Calculated properties

tetragonal Nd-Zn-Ga compound NdZnGa3 [I4mm] / DFT (r2SCAN) / ρ_calc: 7.26 g/cm³ / E_compound − E_competing phases: 11 meV per atom / total DOS at the Fermi energy: 0.17 per eV per atom